First-principles data

Compound	Space group	System	Method	Result
Zr₅Ge₂Te₄	R3̄m	-	PBE	net magnetic moment 0.00 μB per atom
Mn₂CrSbO₆	R3	start: r²SCAN	spin-polarised G0W0@r2SCAN (with PBEsol+U's spin-orbit coupling added)	band gap by G0W0 from r2SCAN with spin-orbit coupling 3.05 eV; splitting of the conduction edge between the spins by G0W0 from r2SCAN with spin-orbit coupling 0.00 eV; margin from the conduction edge up to the lowest empty d level by G0W0 from r2SCAN with spin-orbit coupling 1.21 eV
Ca₂FeO₃Cl₂	C2/m	double counting: following, kelvin: 600	PBEsol+DMFT at 600 K, paramagnetic	gap of the paramagnet by DMFT 1.3 eV; paramagnet's largest lasting local moment along one axis by DMFT 3.8 μB; largest instantaneous local moment along one axis by DMFT 3.96 μB
lithium borohydride	Pmn2₁	-	DD-RSH-CAM	calculated excess of the least direct gap over the band gap by DD-RSH-CAM 0.40 eV